First-principles data

[r2SCAN+U] La4Mn2PdRhO12 (P-1): max. atomic moment = 3.37 μB, magnetic polarization J = 0.42 T, magnetic energy difference ΔE = E_other − EFM (lowest-energy other order) = 27.8 meV per magnetic atom